wurtzite Al0.67Sc0.33N(0001) capacitor with short-circuited Pt(111) electrodes, 8 cation planes thick, ordered alloy with zigzag chains of the rarer cation, at +1% biaxial strain, fcc Pt strained to fit the film, abrupt single-domain model
functional: r2SCAN+rVV10
remark: not checked against measurements
out-of-plane zero-field polarization of the structure in the film's middle (counted from the layered hexagonal structure): 100.5 μC/cm²
electric displacement field in the film's middle: 101.1 μC/cm²
out-of-plane strain in the film's middle (relative to the bulk at the same in-plane lattice): 0.1 %
mean out-of-plane polar cation-anion offset in the bulk: 0.47 Å

wurtzite Al0.67Sc0.33N co-doped with Zn (4.17% of cation sites) and Hf (4.17% of cation sites), fully relaxed, single Al28Sc16Hf2Zn2N48 SQS
functional: r2SCAN+rVV10
density: 3.884 g/cm³
effective polar phonon frequency (perpendicular to c): 600 cm-1
effective polar phonon frequency (along c): 471 cm-1

gas-phase reaction Hf(N(CH3)2)4 → Hf(CH3NCH2)(N(CH3)2)2 + HN(CH3)2
functional: ωB97M-V//PBE0-D3(BJ)
remark: this method missed its lab check on main-group barriers; the saddle lies below the separated products
activation enthalpy at 298 K (one step): 159.3 kJ/mol

a-InGaZnO4 obtained at a quenching rate of 270 K ps⁻¹, O atom (bonded to 1 In and 2 Zn; 2.09 Å from the defect) at an O vacancy holding two H (charge 0; as two H on metals; the missing O was bonded to 1 In, 1 Ga and 2 Zn; nearest metals Ga at 1.9 Å, Zn at 2.1 Å, Zn at 3.1 Å, In at 3.3 Å and In at 3.4 Å)
functional: HSE06 on r2SCAN geometries
remark: such values missed their lab check; a learned potential made the glass; includes a lasting rearrangement of the glass
quadrupole coupling C_Q of ¹⁷O: -4.93 MHz

gaseous RhCp(NMe3)⁻, anion of: (cyclopentadienyl)(trimethylamine)rhodium
functional: ωB97M-V//ωB97X-D3(BJ)
remark: a ground state's spin is unsure; the ion is at best metastable
ground-state spin multiplicity: 2

zinc-blende gallium monoarsenide [No. 216], point defect Gd_Ga, defect conc. 1E20/cm³, charge 0
functional: r2SCAN + T-matrix and Boltzmann transport
remark: this method missed its lab check
reduction of the lattice thermal conductivity at 300 K: 55 %
added thermal resistivity at 300 K: 28 m K/kW

Ag_4/β-Si3N4(0001) (bare surface), most stable cluster geometry obtained, surface reaction not included
functional: DFT (PBEsol)
remark: the same calculation in r2SCAN+rVV10 missed its lab check; the surface is metastable, as it has a lower form
binding energy per atom against isolated adatoms (positive if bound): 0.22 eV
energy to detach one atom as an isolated adatom: 0.39 eV
energy per atom relative to the bulk metal: 0.45 eV
binding energy per atom against free atoms (positive if bound): 2.64 eV
energy to split into adsorbed clusters of 2 and 2 atoms: 0.27 eV

Ge(100)-(2×1), with one H on each dimer atom, band of the rock of CH3 bonded to Si (mixed with the antisymmetric Si-C stretch of CH3 bonded to Si; the 3rd highest in wavenumber of 3 such; 3 modes per cell) at the reacting site after the step Ge-H* + SiMe3(NMe2) → Ge-SiMe3* + HNMe2, 1.3 nm² cell
functional: r2SCAN+rVV10
remark: the product may have lower forms
share of the named motion in the band: 67 %

single Ru adatom on the Cu(100) surface whose outermost layer is one-quarter Co
functional: RPBE
remark: not checked against measurements; the added element's arrangement is assumed
hopping diffusion barrier in the easiest direction: 1.349 eV
barrier for exchange with a surface atom: 0.627 eV

asymmetric 76° grain boundary (-1 -5 2)/(-1 1 0) in C49 ZrSi2
functional: DFT (r2SCAN)
radius of the largest interstitial hole, to the nearest nucleus: 2.47 Å

a-In–Ga–Zn–O with cation ratio In:Ga:Zn = 2:1:1, Zn atom (bonded to 4 O at 1.92 to 2.12 Å), undefected host, quenched structure no. 5
functional: DFT (r2SCAN)
remark: such values missed their lab check; a learned potential made the glass
quadrupole coupling C_Q of ⁶⁷Zn: -17.5 MHz
field-gradient asymmetry η: 0.83

the gas-phase dissociative ionization e⁻ + ZrCl3(NH2) → ZrCl3⁺ + NH2 + 2 e⁻
functional: PBE0-D3(BJ)//ωB97X-D3(BJ)
remark: not checked against measurements
thermochemical threshold energy at 0 K: 11.97 eV

gas-phase ion-pair formation e⁻ + In(NEtMe)2 → In(NEtMe)⁻ + NEtMe⁺ (rearranged) + e⁻
functional: B2GP-PLYP-D3(BJ)//ωB97X-D3(BJ)
remark: not checked against measurements
thermochemical threshold energy at 0 K: 5.72 eV

adsorbate-free Mo (110) facet, C atom (in C2H5S; bonded to 2 H, C and S) of the adsorbed product of the step EtSH → SEt* + H* (EtSH dissociates at a bond to H), adsorbed at a surface density of 0.89 × 10¹⁴ per cm²
functional: r2SCAN ΔSCF on r2SCAN+rVV10 geometries
remark: its lab check passed, but had no case like this; the product may have lower forms
core-level C 1s binding energy (from the Fermi level, calibrated to one measured line): 284.96 eV

regular O atom (as a self-trapping site) near the interface of amorphous HfO2 on amorphous In3GaZn2O8, 5.3 Å into the amorphous HfO2 from interface 2, at a site bonded to 2 Hf, Fermi level at the VBM of amorphous In3GaZn2O8
functional: hybrid DFT (HSE06)
remark: one site in one model; the carrier is trapped on other atoms nearby; not checked against measurements
formation energy from the neutral site as built (charge +1): -0.68 eV

surface reaction Al(CH3CH(CH2)CH3)(Me-amd)(ads) → Al(Me-amd)(ads) + CH3CH(CH2)CH3(ads) on CoAl(110) (Al/Co termination), Me-amd: N,N'-dimethylacetamidinate
functional: rev-vdW-DF2
remark: this method missed its lab check
activation barrier from the adsorbed reactant: 0.25 eV